We ran r2SCAN+rVV10 on a loss peak (mostly the O-H stretch of hydrogen-bonded OH bonded to Al and In) in the infrared difference spectrum (after less before, reacting groups only, field normal to the surface, 20 cm-1 line width) of the step O-H* + O-AlCl2* → (O)2AlCl* + HCl (earlier: AlCl3 monomer binds at O-H and loses Cl as HCl) on amorphous InGaZnO4 slab bearing 6.9 OH per square nanometer of surface (1.2 nm² cell) (remark: not checked against measurements; one small patch, and a learned potential made the glass; other bonds also changed, which the equation doesn't show; the product may have lower forms) and found that its IR intensity loss per cell (equivalent single line of the same peak height) is 210 km/mol.

When a loss peak (mostly the O-C stretch of CH3 bonded to O) in the infrared difference spectrum (after less before, reacting groups only, field normal to the surface, 20 cm-1 line width) of the step O-Hf(OMe)3* + H2O → O-Hf(OH)(OMe)2* + MeOH (earlier: Hf(OMe)4 monomer binds at O-H and loses OMe as MeOH) on (101)-oriented alpha-cristobalite SiO2 with 4.9 Q3 Si-OH surface sites per nm² (1.6 nm² cell) is calculated with r2SCAN+rVV10 (remark: not checked against measurements; the product may have lower forms), the IR intensity loss per cell (equivalent single line of the same peak height) is 19 km/mol.

When a loss peak (mostly the O-H stretch of weakly hydrogen-bonded OH bonded to two Al) in the infrared difference spectrum (after less before, reacting groups only, field normal to the surface, 20 cm-1 line width) of the step O-SiMe3* + AlMe3 → O-AlMe2* + SiMe4 (earlier: SiMe3(NMe2) binds at O-H and loses NMe2 as HNMe2) on hydroxyl-covered (0001) face of alpha-Al2O3 with 15.3 bridged OH groups/nm² (1.4 nm² cell) is calculated with r2SCAN+rVV10 (remark: not checked against measurements; the product may have lower forms), the IR intensity loss per cell (equivalent single line of the same peak height) is 57 km/mol.

We ran r2SCAN+rVV10 on a loss peak (mostly the Si-H stretch of SiH bonded to Ge and two Si) in the infrared difference spectrum (after less before, reacting groups only, field normal to the surface, 20 cm-1 line width) of the step GeH4(g) → GeH3* + H* (at two bonded surface atoms (bare Ge and bare Ge)) on otherwise H-covered Si(110) (1.3 nm² cell) (remark: not checked against measurements; the product may have lower forms) and found that its IR intensity loss per cell (equivalent single line of the same peak height) is 4.6 km/mol.